{"compound": "Co₃Ni₄Pd", "space_group": "#8", "method": "HSE06", "computed E_gap [eV]": 0.00}